Computed values

We ran r²SCAN on Ti3NbPd (C2/m) and found that its n(Ti 3d) per atom summed over filled states is 2.9, its band center ε_3d − EF of occupied Ti states is -1.28 eV, its n(Nb 4d) per atom summed over filled states is 4.5, its band center ε_4d − EF of occupied Nb states is -1.60 eV, its n(Pd 4d) per atom summed over filled states is 9.2 and its band center ε_4d − EF of occupied Pd states is -3.86 eV.

When CaS2Sn (Pmn21) is calculated with r²SCAN, the NN Sn–S separation is 2.74 Å and the NN Ca–S separation is 2.78 Å.

We ran r²SCAN+U+rVV10 shifted to the HSE06 gap on CoMn3O8 (R-3m) and found that its refractive index perpendicular to the c axis at 589 nm is 2.96 and its refractive index at 589 nm for light polarized along c is 2.32.

When Gd5Mg3 (P4/mmm) is calculated with r²SCAN, the product of resistivity and electron mean free path along the least favourable axis is 112 ×10⁻¹⁶ Ω m² and the current spin polarization is -18 %.

When Co2O7Sr3 (I4/mmm) is calculated with r²SCAN+U, the product of resistivity and electron mean free path along the least favourable axis is 591 ×10⁻¹⁶ Ω m² and the current spin polarization is 100 %.

We ran r²SCAN on BaBrHO (Pnma) and found that its C44 is 9.3 GPa, its C55 is 11.3 GPa and its C66 is 9.0 GPa.

When MnTeO4 (Cmmm) is calculated with r²SCAN+U, the magnitude of ms(Mn) with SOC is 4.08 μB.

We ran HSE on BiReO4 (Cmcm) and found that its computed bandgap is 0.0 eV.